DFT results

Q: What does B3LYP-D4/C-PCM give for the first transition state in the aqueous cleavage of the Sn-O bond of SnF3-OSi(OH)3 (a cluster model of a silicate of Sn) by HF with H3O⁺ (3 further explicit waters, etchant at 1 mol/L, its parts already together, a path on which the metal first binds the new group; at this point: Sn-F forms and H transfer)?
A: The tin–oxygen separation along the bond to the leaving group is 1.989 Å, the imaginary frequency magnitude is 107 cm-1, the forming Sn–F bond distance is 2.280 Å and the angle of the bond being formed to the leaving-group bond is 89 degrees.

Task: estimate the B3LYP-D4/C-PCM result for the first saddle point along the reaction coordinate for Sn–O cleavage by HF2⁻ in water (SnO2 modeled as a Sn(OH)3-OSn(OH)3 cluster) (4 further explicit waters, etchant at 1 mol/L, a path on which the metal first binds the new group; at this point: Sn-F forms and H transfer).
Answer: tin–oxygen separation along the bond to the leaving group 2.161 Å, imaginary frequency magnitude 44 cm-1, forming Sn–F bond distance 3.244 Å and angle of the bond being formed to the leaving-group bond 91 degrees

Q: What does B3LYP-D4/C-PCM give for the first intermediate in the aqueous cleavage of the Sn-O bond of Sn(CH3)(OH)2-OSn(OH)2CH3 (a cluster model of a tin-oxo resist) by HF2⁻ (3 further explicit waters, etchant at 1 mol/L, a path on which the metal first binds the new group; at this point: with the bond whole and a new group other than water on the metal)?
A: The tin–oxygen separation along the bond to the leaving group is 2.225 Å and the angle between the newly bound group and the leaving group at the reaction center is 171 degrees.